Simulation summary

Formula & Space group & Functional & Remark & Computed band gap [eV] \\
\hline
rhombohedral Zn7In6 & R-3m, No. 166 & r²SCAN & - & 0.00 \\
monoclinic Ca5SnBr12 & C2/m, No. 12 & HSE & - & 4.15 \\
monoclinic KHgAuSe2 & P2/c, No. 13 & HSE & - & 1.99 \\
triclinic Mn2SnV3(PO4)6 & P1, No. 1 & HSE & - & 1.68 \\
monoclinic Sr4CaYCu4Ga2O14 & C2, No. 5 & r²SCAN & - & 0.00 \\
Dy-211 (BaDy2CuO5) & - & r2SCAN+U & 4f levels left out & 2.15 \\
cubic ZrRuRhIn & F-43m, No. 216 & HSE & - & 0.00 \\
rhombohedral LaNi2Pt & R-3m, No. 166 & r²SCAN & - & 0.00 \\
KLiFe2Cl8 & C2/m & HSE & - & 3.54 \\
trigonal Na6OSe2 & P-3m1, No. 164 & HSE & - & 2.52 \\
trigonal LiTlInF6 & P312, No. 149 & HSE & - & 0.97 \\
RbCrTe2 & R3m & HSE & - & 0.79 \\
tetragonal AgCuHgSnTe4 & I-4, No. 82 & r2SCAN+rVV10 & - & 0.00 \\
Ba3Ca3Mo2N8 & P212121 & HSE & - & 3.30 \\
O3-NaTiS2 & R-3m & HSE & - & 1.81 \\
trigonal GdInI & P-3m1, No. 164 & HSE & - & 0.19 \\